Simulation summary

| crystal | space group | system | theory | remark | result |
|---|---|---|---|---|---|
| Sr2HfPbO6 | R3 | - | r2SCAN meta-GGA | doubtful | hole conductivity effective mass (directional harmonic mean) 1.077 mₑ |
| Lu8O8H7F | R3m | - | r2SCAN+SOC | - | hole conductivity effective mass (directional harmonic mean) 1.222 mₑ |
| KGaBr6 | P1 | -1% uniaxial strain along [001] | DFT (PBEsol) | doubtful | hole conductivity effective mass (directional harmonic mean) 2.706 mₑ |
| CsRbI2O6 | Pm | - | mBJ | - | hole conductivity effective mass (directional harmonic mean) 0.999 mₑ; median optical excitation energy 9.866 eV |
| Sb2SSe2 | C2/m | at 0.5 GPa | r2SCAN+rVV10 | doubtful | hole conductivity effective mass (directional harmonic mean) 0.417 mₑ |
| C16H4Cl4N4 | P-1 | pressure: 6 GPa | SG4 | doubtful | hole conductivity effective mass (directional harmonic mean) 1.529 mₑ |
| K5HF4 | R-3m | - | vdW-DF | - | hole conductivity effective mass (directional harmonic mean) 5.023 mₑ |
| InGaO3 | P61 | - | DFT (PBEsol) | doubtful | hole conductivity effective mass (directional harmonic mean) 8.726 mₑ |
| WO3 | Pm-3m | at 20 GPa | GLLB-SC | doubtful | hole conductivity effective mass (directional harmonic mean) 3.247 mₑ |
| BaNiO2 | Cmcm | - | DFT (PBEsol) | doubtful | hole conductivity effective mass (directional harmonic mean) 1.106 mₑ |
| ordered PbSe0.8Te0.2 | P3m1 | - | r2SCAN meta-GGA | - | hole conductivity effective mass (directional harmonic mean) 0.305 mₑ |
| ordered Sc0.4In0.2Al0.4N | P-1 | - | N12 | - | hole conductivity effective mass (directional harmonic mean) 0.523 mₑ |
| UCd2P2O10 | C2/m | - | PBEsol+SOC | - | hole conductivity effective mass (directional harmonic mean) 1.703 mₑ |
| BiCrBr6 | C2 | - | HSE06 hybrid DFT | - | hole conductivity effective mass (directional harmonic mean) 2.232 mₑ; maximum site-projected spin moment 3.023 μB |
| B8 barium oxide | - | -3% equibiaxial strain in (10-10) | DFT (PBEsol) | doubtful: two programs disagree under PBEsol | hole conductivity effective mass (directional harmonic mean) 0.879 mₑ |
| Ag3GeF7 | R3m | +3% uniaxial strain along [11-20] | TASK | doubtful | hole conductivity effective mass (directional harmonic mean) 4.389 mₑ |
| C18H12N4 | P-1 | - | PBEsol+D3(BJ) | doubtful | hole conductivity effective mass (directional harmonic mean) 0.955 mₑ |
| Al5NPAs3 | R3m | - | r2SCAN meta-GGA | - | hole conductivity effective mass (directional harmonic mean) 0.301 mₑ |
| Sr2Ta2O7 | Cmc21 | +2% biaxial strain in the (001) plane | DFT (PBEsol) | doubtful | hole conductivity effective mass (directional harmonic mean) 1.803 mₑ |
| ordered ZnSe0.2Te0.8 | I-4m2 | - | r2SCAN meta-GGA | - | hole conductivity effective mass (directional harmonic mean) 0.251 mₑ |
| C6H14N2 | P21/c | +2.25% equibiaxial strain in (001) | r2SCAN+D3(BJ) | - | hole conductivity effective mass (directional harmonic mean) 2.254 mₑ |
| Li5PSe | P4/mmm | - | DFT-LDA | - | hole conductivity effective mass (directional harmonic mean) 0.440 mₑ |
| K2ZnSnSe4 | I-42m | - | MS-PBEl | - | hole conductivity effective mass (directional harmonic mean) 0.922 mₑ |
| LaAlF6 | Fm-3m | +2% uniaxial strain along [110], other dimensions held | DFT (PBEsol) | doubtful | hole conductivity effective mass (directional harmonic mean) 5.553 mₑ |